Calculated properties

crystal & symmetry & case & method & remark & result \\
\hline
the gas-phase reaction Ir(MeCp)(CO)2 → Ir(CO)2 + MeCp & - & - & ωB97M-V//PBE0-D3(BJ) & not checked against measurements; spin-orbit coupling is treated only roughly & ΔH$_{diss}$(298 K) of the bond 378.4 kJ/mol; Gibbs free energy of reaction at 298 K and 1 bar 323 kJ/mol; Gibbs free energy of reaction at 500 K and 1 bar 285 kJ/mol; Gibbs free energy of reaction at 700 K and 1 bar 248 kJ/mol \\
polar orthorhombic HfO$_{2}$ (space group 29) with a cation-site Sn fraction of 6.25% & - & stress-free, one quasi-random Hf30Sn2O64 cell, uniform polarization reversal with the polar and spacer layers swapping roles & GGA-PBEsol & the same calculation in r2SCAN+rVV10 missed its lab check; real films switch at far lower fields & intrinsic coercive field for forward switching, from the steepest slope of the energy path 13.3 MV/cm; intrinsic switching field from the maximum slope of the energy path, backward 13.3 MV/cm \\
cubic C & Fd-3m & hydrogen interstitial next to substitutional silicon, charge +1, C1 symmetry, atom: the defect's H, with 2 C as neighbours & r2SCAN meta-GGA & - & Einstein frequency along the stiffest axis (all other atoms fixed) 3106 cm-1; Einstein wavenumber along the intermediate principal axis (all other atoms fixed) 1386 cm-1; ν̃_E (softest axis, all other atoms fixed) 520 cm-1 \\
sphalerite-type AlN with Ca and Ti occupying 4.17% and 4.17% of the cation sublattice, respectively & - & stress-free, one quasi-random Al44Ca2Ti2N48 cell & DFT-LDA & not checked against measurements & relative energy with respect to the wurtzite phase 65.1 meV per formula unit \\
SnCl4 adsorbed on bare Mo(110) & - & coverage 0.89 per nm², reacted: split into Sn (on Mo) and 4 × Cl (on Mo), 4 Sn-Cl bonds opened & vdW-DF2 & the same calculation in r2SCAN+rVV10 missed its lab check & reactive adsorption energy E$_{ads}$ vs. gas-phase adsorbate (more negative = stronger binding) -6.94 eV \\
reaction VO(OH)(g) → V(OH)(g) + O(g) & - & - & B2GP-PLYP-D3(BJ)//ωB97X-D3(BJ) & not checked against measurements & bond cleavage energy at 0 K 6.65 eV \\
amorphous In-Ga-Zn-O (In:Ga:Zn = 5:1:6) & - & O atom (neighbours Zn at 1.93 Å (which has 3 O), Zn at 2.03 Å (4 O), In at 2.06 Å (4 O), Zn at 2.15 Å (4 O); 2.59 Å from the defect) at interstitial H (charge -1; as H on metal; nearest metals Zn at 1.7 Å, Zn at 1.7 Å, Zn at 1.8 Å, In at 2.9 Å and Zn at 3.3 Å) & HSE06 ΔSCF on r²SCAN geometries & not checked against measurements; a learned potential made the glass; usually not the lowest form at this charge; includes a lasting rearrangement of the glass; without the cell's charged background, about 0.2 eV higher per unit of positive charge & core-electron binding energy shift ΔCEBE of O 1s from the O mean in the defect-free film 0.23 eV \\
clean Cu(111) vs. amorphous SiO$_{2}$ with 4.1 OH/nm² & - & initial uptake of tetrakis(dimethylamido)hafnium after the inhibitor acetic acid (100 Pa; a full layer wherever it stays), precursor at 10 Pa & transition-state theory on rev-vdW-DF2//r²SCAN+rVV10 (no better than guessing on published processes) & this method missed its lab check on sticking probabilities; first steps on ideal surfaces, not a film's selectivity; one patch of a glass that a learned potential made; the limits are for a further step that takes 1 s or no time; the slab has a lower form; this approach missed its lab check on selectivity; uptake on Cu(111) is rough; uptake on SiO2 is rough & lower limit of log10 of the uptake-rate ratio Cu(111)/SiO$_{2}$ at 150 °C -17.6; upper limit of log10(R_Cu(111)/R_SiO$_{2}$) for uptake at 150 °C -6.9 \\
amorphous TiO$_{2}$ with 4.1 OH/nm² & - & reaction O-H* + Ti(NMe2)4 → O-Ti(NMe2)3* + HNMe2 (Ti(NMe2)4 = tetrakis(dimethylamido)titanium) at a full inhibitor layer of acetic acid (bound by AcOH + OH* → C2H3O2* + H2O; 4.1 per nm²), less one molecule per cell,, 1.46 nm² cell & optB88-vdW//r²SCAN+rVV10 & not checked against measurements; from a constrained structure, not a true saddle; one patch of a glass that a learned potential made & ΔE$_{TS}$ (vs. separated reactants) -1.05 eV \\
gaseous B(vinyl)⁺ & - & doublet, cation of: vinylboron & ωB97X-D3(BJ) & - & Hirshfeld atomic charge of B 0.60 e; Hirshfeld charge of the vinyl ligand 0.40 e; B Hirshfeld spin population 0.90; vinyl Hirshfeld spin population 0.10 \\
YAl3N4 & Cm & La on Al's site, an ordered alloy, on the 2a site with 4 N neighbours at a mean 1.96 Å & r2SCAN meta-GGA & - & Bader charge of the La atom in charge state 0 1.82 e \\
otherwise H-passivated Si(001)-2×1 surface & - & reaction Si3H8(g) → Si2H5* + SiH3* (dissociative adsorption) at the two atoms of one dimer (bare Si and bare Si), 2.36 nm² cell & RPBE//r²SCAN+rVV10 & r2SCAN+rVV10 missed its lab check on barriers; a lower path may exist & forward reaction barrier from the adsorbed state 0.48 eV; relative energy of the transition state (zero = separated reactants) 0.67 eV; backward reaction barrier 2.40 eV; overall barrier height, largest energy difference between any state and a later, higher one 0.67 eV \\
P-doped SiGe (F-43m, 8.7×10²⁰ cm⁻³, 3.7% of Si sites substituted) & - & ordered alloy, periodic array of neutral dopants, at the undoped r2SCAN lattice, no spin-orbit coupling & r2SCAN meta-GGA & not checked against measurements & Fermi energy above the conduction band edge for jellium doping of the pure host to the same electron density 0.260 eV \\
layered hexagonal phase of AlN with a scandium cation fraction of 41.7%, constrained to stay flat & - & clamped to the wurtzite phase's (0001) plane at +2% biaxial strain, one quasi-random Al28Sc20N48 cell & r2SCAN meta-GGA & not checked against measurements & energy difference from the wurtzite film, E − E$_{film}$(wurtzite) 81.7 meV per formula unit \\
wurtzite ZnO with Li on 4.17% of the cation sites and Sc on 4.17% of the cation sites & - & stress-free, one quasi-random Zn44Li2Sc2O48 cell, single domain & r2SCAN meta-GGA & not checked against measurements & piezoelectric tensor element e33 1.33 C m⁻²; piezoelectric tensor element e31 -0.63 C m⁻²; piezoelectric tensor element e15 -0.47 C m⁻²; effective piezoelectric stress coefficient e$_{31}$,f of a clamped film -1.34 C m⁻² \\
the 180° domain wall on (10-10) in wurtzite Al0.574Zn0.213Ti0.213N & - & the zigzag inversion boundary IDB*, one random arrangement of 216 sites & PBEsol on r²SCAN+rVV10 geometries & not checked against measurements & domain wall energy density 195 mJ/m² \\
CH$_{4}$/H(1 ML, fcc)/Ru(0001) & - & coverage 0.99 per nm², intact & r²SCAN+rVV10 & - & net QTAIM charge of the adsorbate -0.01 e; change in work function on adsorption (ΔΦ) -0.04 eV \\
CCHCHCHCCHCHC* → CHCHCHC* + CCHCHC* on Rh(111) precovered with 4.0 N atoms/nm² & - & 1.01 nm² cell & rev-vdW-DF2 & the layer rearranges into a higher form than its reference, and a lower one may exist & stretched C–C distance of the dissociating bond in the transition state 2.16 angstrom; imaginary frequency of the transition state (magnitude, rigid slab) 179 cm-1; net adsorbate charge at the transition state from Bader analysis -0.79 e; zero-point energy contribution to the forward activation barrier -0.09 eV \\
C15 Laves phase BaPd$_{2}$ & - & r2SCAN structure & r²SCAN+SOC & - & ballistic-limit conductance per cross-sectional area, current crossing the (001) plane 0.126 ×10¹⁵ S/m²; ballistic-limit conductance per cross-sectional area, current crossing the (110) plane 0.128 ×10¹⁵ S/m²; ballistic-limit conductance per cross-sectional area, current crossing the (111) plane 0.133 ×10¹⁵ S/m² \\
cubic Ru1 Ti1 & Pm-3m & glide on (110) with slip vector 1/2[1-11] & PBEsol on r²SCAN geometries & not checked against measurements & γ$_{us}$ (normal relaxation only) 1821 mJ/m²; generalized stacking fault energy (GSFE) at the end of the slip path, relaxed only normal to the fault plane 1288 mJ/m² \\
reduced-density amorphous InGaZnO$_{4}$ (ρ = 5.53 g cm⁻³) & - & H atom (neighbours Zn at 1.80 Å (which has 3 O), In at 1.87 Å (4 O); nearest O at 2.79 and 2.91 Å) at an O vacancy holding one H (charge 0; as H on metal; the missing O was bonded to 2 In and 1 Zn; nearest metals Zn at 1.9 Å, In at 2.2 Å, In at 2.2 Å, In at 3.2 Å and Zn at 3.2 Å) & HSE06 on r²SCAN geometries & not checked against measurements; a learned potential made the glass; it may ionize in a larger cell; this form is never the stable one in HSE06 & ¹H Fermi contact hyperfine coupling 34 MHz; smallest-magnitude eigenvalue of the ¹H hyperfine matrix 29.3 MHz; ¹H hyperfine coupling tensor principal component (intermediate in magnitude) 29.9 MHz; A$_{max}$(¹H) (hyperfine principal value of largest magnitude) 42.7 MHz \\
an isolated pair of neutral B and Lu atoms & - & lowest electronic state found & scalar-relativistic r²SCAN & - & energy difference ΔE between the second-lowest and lowest electronic configurations found at a separation of 1.5 Å 0.50 eV; energy difference ΔE between the second-lowest and lowest electronic configurations found at a separation of 1.6 Å 0.02 eV; energy difference ΔE between the second-lowest and lowest electronic configurations found at a separation of 1.8 Å 0.18 eV; energy difference ΔE between the second-lowest and lowest electronic configurations found at a separation of 2 Å 0.66 eV \\
gas-phase dissociative electron attachment e⁻ + Ru(EtCp) → Ru⁻ + EtCp & - & - & ωB97M-V//ωB97X-D3(BJ) & not checked against measurements; an atom's spin-orbit lowering may be too small & thermodynamic threshold energy at 0 K 2.33 eV \\
HCl on Si-terminated C54 TiSi$_{2}$(111) with 10.3 preadsorbed Cl atoms per nm² & - & 1.36 nm² cell & rev-vdW-DF2 & this method missed its lab check on clean surfaces; the surface itself rearranges; the layer rearranges into a lower form than its reference; an adsorbed state may be short-lived; the layer has a lower arrangement that the search missed; may include a further rebuilding of the surface & chemisorption or physisorption energy (negative if bound) -0.21 eV; adsorption energy penalty vs. the clean surface (positive = weaker binding) 0.01 eV \\
amorphous HfO$_{2}$ with 6.7 OH/nm² & - & reaction MoCl5 → MoCl4* + Cl* at a full inhibitor layer of ethanol (bound by EtOH + OH* → C2H5O* + H2O; 5.9 per nm²), less one molecule per cell,, 1.19 nm² cell, gas at 10 Pa & transition-state theory on r²SCAN+rVV10 & not checked against measurements; in the adsorbed product the ligand only bridges to the surface; its electronic state is in doubt; one patch of a glass that a learned potential made; other bonds change too; the product can fall back, so it assumes a further step that takes 1 s; with estimated vibrations & common logarithm of the net per-site reaction rate in s⁻¹ at 250 °C, competition from other reactions ignored -13.1; common logarithm of the net per-site reaction rate in s⁻¹ at 400 °C, competition from other reactions ignored -10.7; common logarithm of the net per-site reaction rate in s⁻¹ at 550 °C, competition from other reactions ignored -10.4 \\
monoclinic (P21/c) HfO2 with La on 6.25% of the cation sites and compensating vacancies on 1.56% of the O sites & - & clamped to the polar phase's (001) plane at +1% biaxial strain, in its own lowest orientation, one quasi-random Hf30La2O63 cell & r²SCAN+rVV10 & - & average Bader charge per La atom 2.14 e; average Bader charge per Hf atom 2.72 e; average Bader charge per O atom -1.36 e \\
rhombohedral Al5 Mo1 & R-3c & antisite–interstitial pair (Mo_Al + Al_i), lowest such form found & r2SCAN meta-GGA & - & Ω$_{rel}$ (supercell size: 192 sites) 25.2 Å3 \\
gaseous InHF2 & - & name: difluorohydridoindium & binary-encounter-Bethe (BEB) theory on Hartree-Fock orbitals with an ωB97M-V threshold & not checked against measurements & total ionisation cross section σ$_{ion}$ for 15 eV electrons 0.157 Å²; total ionisation cross section σ$_{ion}$ for 20 eV electrons 1.04 Å²; total ionisation cross section σ$_{ion}$ for 30 eV electrons 2.68 Å²; total ionisation cross section σ$_{ion}$ for 50 eV electrons 4.64 Å²; total ionisation cross section σ$_{ion}$ for 70 eV electrons 5.47 Å²; total ionisation cross section σ$_{ion}$ for 100 eV electrons 5.84 Å² \\
disordered RuO2 layer on Ru(0001), with 3.8 OH per nm² (a model of ruthenium's native oxide) & - & reaction BuPO3H2 → O2P(OH)Bu* + H* (by O-H scission; BuPO3H2 = butylphosphonic acid), 1.57 nm² cell, gas at 10 Pa & transition-state theory on r²SCAN+rVV10 & this method missed its lab check on sticking probabilities; a lower path may exist; a lower, reacted state exists; a structure isn't fully relaxed; one patch of a glass that a learned potential made; the product can fall back, so it assumes a further step that takes 1 s & common logarithm of the net per-site reaction rate in s⁻¹ at 150 °C, competition from other reactions ignored -2.1; common logarithm of the net per-site reaction rate in s⁻¹ at 250 °C, competition from other reactions ignored -1.8; common logarithm of the net per-site reaction rate in s⁻¹ at 350 °C, competition from other reactions ignored -1.7; common logarithm of the net per-site reaction rate in s⁻¹ at 450 °C, competition from other reactions ignored -2.8 \\
the aqueous cleavage of the Ge-Si bond of GeH2(SiH3)-SiH3 (a cluster model of SiGe) by HO2⁻ (keeping its O-O bond) & - & 3 further explicit waters, etchant at 1 mol/L, direct path with no adduct & ωB97M-V/C-PCM//B3LYP-D4 & this method missed its lab check & G(reactant complex) − G(separated reactants) at 25 °C 29.9 kJ/mol; G(intermediate) − G(separated reactants) at 25 °C (bond broken, new group on the center) 108.5 kJ/mol; G$_{rel}$ of the 2nd TS (H transfer, 25 °C, reference: reactants at infinite separation) 112.1 kJ/mol; ΔG of the product complex vs. separated reactants (25 °C) 26.2 kJ/mol \\
cubic Ni & Fm-3m & atomic sulfur adsorbed on the (111) surface, unreconstructed, with the A step (close-packed, with a square microfacet), on the vicinal (557) surface with terraces 12.0 Å wide, one S per 7.3 Å of step, with S at the step, bonded to 2 Ni of the step's foot, 2 Ni of the step's edge and 1 Ni of the terrace & GGA-PBEsol & not checked against measurements & energy relative to the most stable terrace site -0.56 eV \\
amorphous AlN & - & reaction Al-N + H2O → Al-OH + H-N of one molecule with one Al-N bond, at one 1.86 Å bond picked for a low transition state, with the attacked Al bonded to 4 N, and the leaving N to 4 Al at angles of 86°, 107° and 162° to the bond, in the product & r²SCAN+rVV10 & a learned potential made the glass; other bonds change too; the molecule falls apart with no barrier; the attacked bond doesn't fully break & Bader charge on the attacked Al atom 2.43 e; Bader effective charge of the departing N atom -2.16 e; Bader charge of the molecule-derived O -1.51 e; net atomic charge of the transferred H from Bader analysis 0.44 e \\